Simulation summary

- amorphous In-Ga-Zn-O (In:Ga:Zn = 2:2:1), In atom (neighbours O at 2.09, 2.14, 2.17, 2.20 and 2.39 Å; nearest metal Ga at 3.08 Å; 3.12 Å from the defect) at interstitial H (charge +1; as a hydroxyl; nearest metals Ga at 2.5 Å, Ga at 2.5 Å, In at 2.6 Å, Ga at 2.7 Å and In at 3.1 Å): r2SCAN (remark: not checked against measurements; a learned potential made the glass; without the cell's charged background, about 0.2 eV higher per unit of positive charge; with the core hole its sign may differ) initial-state In 1s binding-energy shift (relative to its element's mean in the defect-free film) 0.81 eV, initial-state In 1s binding-energy shift (relative to the same atom without the defect) 0.35 eV